Compound	Space group	System	Method	Remark	ΔE_sub [eV]
MoSSe	P-6m2, #187	As_Se, sublattice concentration 1/8	r2SCAN+rVV10	-	1.68
TaWSe4	P-6m2, #187	As_Se (next to 3 W), sublattice concentration 1/16	PET-OMat-S (machine-learned potential)	doubtful: it includes the strain energy of another functional's geometry	1.19
In3AlO6	R3, #146	Cd_In (site 1 of 3), sublattice concentration 1/12	GGA-PBEsol	-	2.95
TiWAl6	P4/mmm, #123	Hf_Ti, sublattice concentration 1/4	MACE-MPA-0 (machine-learned potential)	-	0.16
alpha-PbO2-type GeO2	Pbcn	H substituting for O, 1 in 16	DFT-LDA	doubtful: it includes the strain energy of another functional's geometry	4.82
nantokite (CuCl)	-	Se_Cl, sublattice concentration 1/16	GGA-PBEsol	-	0.67
Ge3Si3N8	Imm2, #44	Al_Ge (4-fold site), sublattice concentration 1/6	SevenNet-0 (machine-learned potential)	-	-1.48
Al3P2As	P3m1, #156	Ti_Al (next to 4 P), sublattice concentration 1/12	SevenNet-l3i5 (machine-learned potential)	-	-0.01
LaAl2Ge2	P-3m1	Lu substituting for La, 1 in 6	PET-OMat-S (machine-learned potential)	-	0.78
Ba3AlAs3	Cmce, #64	K_Ba (7-fold site), sublattice concentration 1/12	PET-OMAD-S+D3(BJ) (machine-learned potential)	-	1.65
Zr4Al2CS	P-3m1, #164	N_C, sublattice concentration 1/4	PET-OMAD-S (machine-learned potential)	-	-2.17
K2PdCl4	P4/mmm, #123	Sr_K, sublattice concentration 1/8	MACE-MPA-0 (machine-learned potential)	-	-2.22
ScGe2SbTe5	P3m1, #156	In_Ge (site 2 of 2), sublattice concentration 1/8	rev-vdW-DF2	-	-0.12
B2NP	Cm, #8	S_N (site 2 of 3), sublattice concentration 1/6	PW91	doubtful: it includes the strain energy of another functional's geometry	2.21
InGaPAs	P3m1, #156	Ge_Ga (next to 4 As), sublattice concentration 1/9	GGA-PBE	doubtful: it includes the strain energy of another functional's geometry	1.18
TaWS3Te	P3m1, #156	Cr_W, sublattice concentration 1/4	rev-vdW-DF2	doubtful	0.26
InGa3N4	P-43m	Zn substituting for In, 1 in 4	GGA-PBEsol	doubtful: it includes the strain energy of another functional's geometry	0.70
TiVSi4	C2, #5	Zr_Ti, sublattice concentration 1/6	DFT-LDA	doubtful: it includes the strain energy of another functional's geometry	0.15
Sn4S7Se	P1, #1	Te_S (site 4 of 7), sublattice concentration 1/14	PET-MAD-S 1.6+D3(BJ) (machine-learned potential)	-	0.93
PbSiGe2	R3m, #160	Sn_Pb, sublattice concentration 1/7	GGA-PBEsol	-	-0.64
2H-LaBr2	-	Ti_La, sublattice concentration 1/8	optB88-vdW	doubtful: it includes the strain energy of another functional's geometry	1.86
permingeatite (Cu3SbSe4)	-	I_Se, sublattice concentration 1/16	GGA-PBE	-	0.30
Zn2GaAl3O8	R-3m, #166	Cu_Zn, sublattice concentration 1/4	GGA-PBE	-	2.57
ThSb2	Cmme, #67	Pb_Sb (5-fold site), +1.5% biaxial strain in the (110) plane, 1/16 doping	GGA-PBEsol	-	1.34
zinc-blende AlAs	F-43m, #216	Si_Al, sublattice concentration 1/16	GGA-PBEsol	doubtful: it includes the strain energy of another functional's geometry	1.88
V2AlC MAX phase	P63/mmc, #194	Hg_Al, sublattice concentration 1/8	optB88-vdW	doubtful: it includes the strain energy of another functional's geometry	1.26
TiTaNbC3	P3m1, #156	Mo_Ta, sublattice concentration 1/4	MACE-MPA-0 (machine-learned potential)	-	1.31
CsCl-type ScRu	-	Ta_Sc, sublattice concentration 1/16	MACE-MPA-0 (machine-learned potential)	-	-1.02
CrB-type CaSi	Cmcm, #63	Ge_Si, sublattice concentration 1/16	r²SCAN	doubtful: it includes the strain energy of another functional's geometry	-0.28
LaMo6S8	R-3	Br substituting for S (4-fold site), 1 in 16	r2SCAN+SOC	doubtful: it includes the strain energy of another functional's geometry	0.55
SnSiO4	Cmmm, #65	Cl_O (4-fold site), sublattice concentration 1/16	PBE+D3	doubtful: it includes the strain energy of another functional's geometry	2.62
CaGeN2	I-42d	Sb substituting for Ge, 1 in 8	GGA-PBEsol	-	3.10